DFT results

near-interfacial In DB backed by one O and two P in the Al2O3/InP(001) heterostructure (In-terminated substrate), 0.4 Å into the InP from interface 2, the lower cation-terminated (001) face of InP against Al2O3, total charge 0, reaction: among the atoms of In• + HF, a step that breaks In-O, In-O, Al-O and O-H and forms In-O, In-O, In-O and O-H | HSE06 hybrid DFT (remark: one path at one site in one model; not checked against measurements) | reaction energy ΔEr with non-interacting reactants and non-interacting products 0.91 eV
Si dangling bond back-bonded to two Si and one O near the SiO2/Si(001) interface, 1.2 Å into the Si from interface 1, total charge 0, reaction: Si• + HCl → Si-Cl + H | HISS (remark: one path at one site in one model; the released atom ends up bonded, not free; an end point may not be fully relaxed; not checked against measurements) | reaction energy ΔEr with non-interacting reactants and non-interacting products 0.15 eV
AsGaIn≡As• near Al2O3 on As-terminated In0.5Ga0.5As(001), 1.4 Å into the In0.5Ga0.5As from interface 2, the lower As-terminated (001) face of In0.5Ga0.5As against Al2O3, total charge 0, reaction: As• + H2 → As-H + H | r2SCAN meta-GGA (remark: one path at one site in one model; the released atom ends up bonded, not free; not checked against measurements) | reaction energy ΔEr with non-interacting reactants and non-interacting products 1.70 eV
a Si dangling bond (backed by two N and one O) near the interface of Si2N2O on Si(001), 3.5 Å into the amorphous Si2N2O from interface 1, total charge 0, reaction: Si• + HCl → Si-Cl + H | r2SCAN meta-GGA (remark: one path at one site in one model; an end point may not be fully relaxed; not checked against measurements) | reaction energy ΔEr with non-interacting reactants and non-interacting products 0.93 eV